Calculated properties

At the HSE06 level, BaLaMgO$_{6}$Ta (F-43m, no. 216) shows a cell volume per atom of 13.0 A^3/atom.
According to r2SCAN+rVV10, I$_{6}$Li$_{2}$Pd (P-31m, no. 162) has a cell volume per atom of 32.3 A^3/atom.